an O vacancy with added 2 H near the interface of amorphous SiO2 on amorphous InGaZnO4 (5.6 Å into the amorphous SiO2 from interface 1) was studied in HSE (remark: one site in one model; a metastable level; the passivant doesn't stay bonded at the defect; this method missed its lab check), where its Fermi level above the amorphous InGaZnO4 VBM at which charge states +3 and +2 have equal formation energy equals 0.99 eV. O vacancy with added N near the amorphous Al2O3/amorphous InGaZnO4 interface (1.6 Å into the amorphous InGaZnO4 from interface 2) was studied in TASK (remark: one site in one model; a metastable level in HSE06; the glass itself may hold the carrier; the same calculation in HSE06 missed its lab check), where its Fermi level above the amorphous InGaZnO4 VBM at which charge states +1 and 0 have equal formation energy equals 0.42 eV and its Fermi level above the amorphous InGaZnO4 VBM at which charge states 0 and -1 have equal formation energy equals 0.81 eV.